Computed values

the 1st TS of Ta-O scission in Ta₂O₅ wet etching (etchant HF, water solvent, cluster model TaO(OH)₂-OTaO(OH)₂) (no further explicit waters, etchant at 1 mol/L, a path on which the metal first binds the new group; at this point: Ta-F forms and H transfer) was studied in B3LYP-D4/C-PCM, where its Ta-O distance (bond to the leaving group) equals 1.960 Å, its magnitude of the imaginary frequency equals 102 cm-1, its Ta-F distance (forming bond) equals 2.670 Å and its angle between the forming bond and the bond to the leaving group equals 79 degrees.
S bound to the N vacancy in TiAlN₂ (space group I4₁/amd) (S, neighbours 3×Al, 3×Ti, 2×N, cost of the vacancy included, S sourced from S₂ gas, extracted N returned to the pure element) was studied in PBEsol on rescaled r²SCAN geometries (remark: not checked against measurements), where its solution energy (without zero-point energy) equals 2.94 eV and its solution energy (with zero-point energy from r2SCAN) equals 3.00 eV.
Within RPBE on rescaled rev-vdW-DF2 geometries, N absorbed interstitially below the stepped Ru(10-15) surface (1.0 N atoms/nm², lowest-energy site within 2.15 Å below the surface) (remark: the same calculation in rev-vdW-DF2 missed its lab check on pure metals) is found to have an absorption energy (N taken from gaseous NH3 minus 3/2 H2, negative if exothermic) of 1.57 eV and an energy relative to N on the surface of 1.70 eV.
Sn on Hf's site next to Ta on Hf's site in monoclinic HfO2 (space group P21/c) (charge 0, spin 1/2, about C1 symmetry, nucleus: O with 3 Hf at 2.14 to 2.21 Å and 1 Sn at 2.21 Å, 2.21 Å from the atom with the most spin) was studied in PBEsol on HSE06 geometries (remark: this charge is never the stable one), where its isotropic ¹⁷O hyperfine coupling a equals -68.7 MHz, its axial ¹⁷O hyperfine coupling b (A∥ = a + 2b) equals -9.69 MHz, its quadrupole coupling eQVzz/h of ¹⁷O equals -1.58 MHz and its net spin on the atom (in its Voronoi cell) equals 0.073 electrons.
a near-interface H interstitial at Al₂SiO₅ on GaN(0001) (depth 2.3 Å in amorphous Al₂SiO₅ from interface 2 (N-polar (000-1) GaN/a-Al₂SiO₅), q = +1: bonded to 2 O, q = -1: bonded to 1 Al) was studied in TASK (remark: one site in one model; the H stays a proton, with its electrons on the stack's own atoms; the same calculation in HSE06 missed its lab check), where its effective correlation energy U (charge 0) equals -3.22 eV.
Within rev-vdW-DF2, the band of the C-N stretch of N bonded to C and Mo (mixed with the symmetric Mo-N stretch of N bonded to C and Mo; the highest in wavenumber of 3 such; one mode per cell) at the reacting site after the step Si-H* + Mo(NtBu)2(NMe2)2 → Si-Mo(NtBu)2(NMe2)* + HNMe2 on (2×1)-reconstructed Si(100) surface with each dimer atom capped by a single H (slab model with a cell area of 1.2 nm²) (remark: the product may have lower forms) is found to have a mean length of the stretching bonds of 1.451 Å.
The Sc_Hf–Ti_Hf complex in ordered Hf₀.₅Zr₀.₅O₂ (space group Pc) (polar orthorhombic phase, Hf and Zr in alternate (001) planes, charge 0, spin 1/2, about C1 symmetry, nucleus: Ti with 7 O at 1.86 to 2.34 Å, part of the defect, 2.16 Å from the atom with the most spin) was studied in DD-PBE0 on HSE06 geometries (remark: transition-metal guests' couplings missed their lab check; a lower, rearranged state exists; the orbital term is left out, and may be large), where its axial ⁴⁷Ti hyperfine coupling b (A∥ = a + 2b) equals -0.23 MHz.
Within r²SCAN molecular dynamics, the O knock-on in InGaZnO₄ (layered Ga/Zn-ordered structure (b < a < c), 1 Ga + 3 In bonded neighbours, 182-atom box, T = 0 K, kick tilted about 3° from [-100], 28° off the nearest bond direction, miss distance 1.1 Å to the In atom 2.0 Å ahead, single 22.6 eV run) is found to have a number of vacant Ga sites left of 0.00, a number of vacant In sites left of 0.00, a number of vacant O sites left of 1, a number of vacant Zn sites left of 0.00, a number of atoms left out of place (interstitial, shifted or on another element's site) of 3 and a number of atoms that took a like atom's site of 0.00.
Within ωB97X-D3(BJ), the gas-phase silylation reaction WOCl₄ + Si₂Cl₆ → WO(SiCl₃)Cl₃ + SiCl₄ is found to have a W-Si distance (new bond in the first product) of 2.57 Å, a W-Si Mayer bond order (new bond in the first product) of 0.83, a Hirshfeld charge on the W in the first product of 0.58 e, a Si-Cl distance (new bond in the second product) of 2.02 Å, a Si-Cl Mayer bond order (new bond in the second product) of 1.25 and a Hirshfeld charge on the Si in the second product of 0.34 e.
Within DFT (PBEsol), the band of the Si-O stretch of OH bonded to Si (mixed with the motion of the slab's own bonds; one mode per cell) at the reacting site after the step O-H* + O-Hf(NEtMe)3* → (O)2Hf(NEtMe)2* + HNEtMe (earlier: Hf(NEtMe)4 binds at O-H and loses NEtMe as HNEtMe) on amorphous SiO2 with 4.1 OH per nm² (1.5 nm² cell) (remark: not checked against measurements; one small patch, and a learned potential made the glass; the product may have lower forms; less sure, as it couples to atoms that were held; rough, from few k-points) is found to have an infrared intensity (per cell, summed over both in-plane directions) of 490 km/mol.
gaseous GaH2(NMe3) (name: dihydrido(trimethylamine)gallium) was studied in G0W0@ωB97X-D3(BJ)//ωB97X-D3(BJ) (remark: not checked against measurements), where its binding energy of occupied level 7 (counted from the highest, with levels of like energy grouped) equals 13.8 eV, its binding energy of occupied level 8 (counted from the highest, with levels of like energy grouped) equals 14.1 eV, its binding energy of occupied level 9 (counted from the highest, with levels of like energy grouped) equals 15.0 eV, its binding energy of occupied level 10 (counted from the highest, with levels of like energy grouped) equals 16.9 eV, its binding energy of occupied level 11 (counted from the highest, with levels of like energy grouped) equals 17.5 eV and its binding energy of occupied level 12 (counted from the highest, with levels of like energy grouped) equals 20.7 eV.
an Si vacancy containing added H near the interface of Si₄O₅N₂ with the (001) face of Si (1.0 Å from interface 1 on the Si side) was studied in HISS (remark: one site in one model; shallow levels aren't counted; the passivant doesn't stay bonded at the defect; the defect moves or rebonds away from this site), where its stable charge with the Fermi level at the VBM of Si equals 1 e and its stable charge with the Fermi level at the CBM of Si equals -1 e.
Within r²SCAN ΔSCF on HSE06 geometries, an O atom (bonded to 2 Si at 1.59 to 1.62 Å with an angle of 143°; 3.4 Å from the defect's centre; 1.0 Å into the amorphous SiO2 from the interface) at interstitial H (charge +1; 2.3 Å into the amorphous SiO2 from the interface) in a stack of a-Al₂O₃/a-SiO₂ stack (remark: atoms' shifts narrowly missed their lab check; one small model of the interface; includes a wider rearrangement of the stack) is found to have a core-level O 1s binding-energy shift (relative to the same atom without the defect) of 0.41 eV.
Within r2SCAN meta-GGA, Li migration by the vacancy mechanism in AuAl2 (space group Fm-3m) (on Al's site, paired with a vacancy of Al, rich limits set by the pure elements or spontaneous vacancies, ignoring other compounds) (remark: this method missed its lab check; diffusion in real samples may be far faster) is found to have an activation energy of diffusion with equilibrium vacancies (Au-rich) of 2.21 eV and an activation energy of diffusion with equilibrium vacancies (Al-rich) of 2.94 eV.
The reaction O-H* + In(NMe2)3 → O-In(NMe2)2* + HNMe2 (first ligand exchange) on hydroxyl-covered β-Ga₂O₃(010) surface bearing 5.8 terminal and 5.8 bridging OH groups nm⁻² (1.37 nm² simulation cell) was studied in transition-state theory on HSE06-D3(BJ)//r²SCAN+rVV10 (remark: r2SCAN+rVV10 missed its lab check on barriers; a barrierless path may exist; a more strongly bound state lies off this path), where its log10 of the rate constant of crossing the barrier in s⁻¹ (from the adsorbed state, 100 °C) equals 10.5, its log10 of the rate constant of crossing the barrier in s⁻¹ (from the adsorbed state, 200 °C) equals 11.2, its log10 of the rate constant of crossing the barrier in s⁻¹ (from the adsorbed state, 300 °C) equals 11.6 and its log10 of the rate constant of crossing the barrier in s⁻¹ (from the adsorbed state, 400 °C) equals 11.9.
a shorted capacitor of polar (Pca21) Hf0.5Zr0.5O2 (001) between O-ended RuO2(100) electrodes (8 cation planes thick, ordered alloy, rutile RuO2 strained to fit the film, abrupt single-domain model, polarization counted from cubic fluorite, with 1/2 O removed for each outermost cation at its top interface, polarized away from the top interface) was studied in r²SCAN+rVV10 (remark: not checked against measurements), where its out-of-plane zero-field polarization of the structure in the film's middle (counted from cubic fluorite) equals 51.8 μC/cm², its out-of-plane strain in the film's middle (relative to the bulk at the same in-plane lattice) equals 0.1 % and its mean out-of-plane polar cation-anion offset in the bulk equals 0.29 Å.